{"formula": "amorphous Al2O3 with 7.2 OH per nm²", "case": "reaction O-H* + Ru(tmm)(CO)3 → O-Ru(CO)3(tmm·H)* (Ru(tmm)(CO)3 = tricarbonyl(trimethylenemethane)ruthenium) at a full inhibitor layer of acetylacetone (enol) (bound by Hacac + OH* → C5H7O2* + H2O; 3.6 per nm²), 1.11 nm² cell", "xc": "r²SCAN+rVV10", "remark": "a surface atom is drawn up, over an unknown barrier; an unconfirmed saddle; one patch of a glass that a learned potential made; the slab has a lower form", "interatomic distance between the reacting hydrogen and carbon atoms at the transition state [Å]": 1.39, "interatomic distance between the reacting ruthenium and oxygen atoms at the transition state [Å]": 2.19, "interatomic distance between the reacting oxygen and hydrogen atoms at the transition state [Å]": 1.25, "interatomic distance between the reacting ruthenium and carbon atoms at the transition state [Å]": 3.21}
{"formula": "methylated a-SiO2 (SiOCH model) with 2.8 Si-CH3 and 1.4 OH per nm²", "case": "reaction [C4H10O3Si]H* + Ru(EtCp)2 → [C4H10O3Si]Ru(EtCp)* + EtCpH (Ru(EtCp)2 = bis(ethylcyclopentadienyl)ruthenium) at a full inhibitor layer of butyltrihydroxysilane (bound by Si(nBu)(OH)3 → SiC4H11O3* + H*; 2.8 per nm²), 1.45 nm² periodic slab model", "xc": "r²SCAN+rVV10", "remark": "one patch of a glass that a learned potential made; the slab may have a lower form", "interatomic distance between the reacting hydrogen and carbon atoms at the transition state [Å]": 1.35, "interatomic distance between the reacting ruthenium and oxygen atoms at the transition state [Å]": 2.15, "interatomic distance between the reacting oxygen and hydrogen atoms at the transition state [Å]": 1.24, "shortest reacting Ru–C distance at the TS (of 5) [Å]": 2.19, "reacting Ru-C distance at the transition state, longest of 5 [Å]": 3.02}